DFT results

Q: What does r2SCAN and r2SCAN+rVV10 give for hexagonal Rb2Te (space group P63/mmc)?
A: The highest infrared-active longitudinal optical mode frequency is 130 cm-1.

Task: estimate the DFT-r2SCAN result for tetragonal AsCa4NSe (space group I4mm) (T/K = 300).
Answer: lattice contribution to the thermal conductivity along a within one grain of size 100 nm 1.9 W m⁻¹ K⁻¹, intragranular κ_lat along the b axis (grain size 100 nm) 1.9 W m⁻¹ K⁻¹ and c-axis lattice thermal conductivity of a single 100 nm grain 1.2 W m⁻¹ K⁻¹

Q: What does r2SCAN+rVV10 give for hexagonal In2S5Zn2 (space group P63mc)?
A: The dν/dP of the highest-wavenumber mode is 5.3 cm-1/GPa, the Grüneisen parameter of the highest-frequency mode is 0.82, the minimum mode Grüneisen parameter γ_min (ω ≥ 50 cm-1) is 0.1 and the bulk modulus of elasticity is 63 GPa.

Task: estimate the DFT-r2SCAN result for cubic MoN4Ti3 (space group Pm-3m) (remark: has imaginary modes).
Answer: frequency of the most unstable phonon mode -106 cm-1 and phonon cut-off frequency ν_max 650 cm-1